{"formula": "WMoS3Se", "sg": "Cm", "case": "-3% biaxial strain in the (100) plane", "xc": "PBE+D3(BJ)", "volume [Å³ per atom]": 17}
{"formula": "ScCu₆Al₆", "sg": "Immm", "xc": "PET-OMAD-S (machine-learned potential)", "bulk modulus [GPa]": 112}